We ran GGA-PBEsol on hydrogen at the (101̄1)[12̄10] symmetric tilt grain boundary in hcp ruthenium (0.66 nm² per solute atom) (remark: the same calculation in r2SCAN missed its lab check) and found that its solute binding energy at the most stable site relative to an interstitial site in bulk Ru, negative if bound is -0.07 eV.

We ran GGA-PBEsol on B at the coincidence-site interface formed by Ru(0001) and WC-structure TaN(0001) with N termination (solute coverage 1 atom per 1.01 nm², 16:13 coincidence cell, 13.9° rotation, TaN strained 2.2% and 2.2%) (remark: not checked against measurements; an idealized interface, with no sites tried inside the TaN) and found that its solute binding energy at the most stable site relative to an interstitial site in bulk Ru, negative if bound is -0.64 eV.